Q: What does non-SCC DFTB (tight binding) give for zinc blende SiC?
A: The ΔE (vs. R3m phase) is -6.43 meV per atom.